Simulation summary

| formula | space group | theory | formation energy [eV/atom] |
|---|---|---|---|
| rhombohedral ZnAl4As4Se | R3m | DFT (r2SCAN) | -0.67 |
| tetragonal SrCu9In2 | P4/mbm | DFT (r2SCAN) | -0.09 |
| cubic GdGa15As16 | I-43m | DFT (r2SCAN) | -0.46 |
| orthorhombic Re5B6 | Cmmm | DFT (r2SCAN) | -0.01 |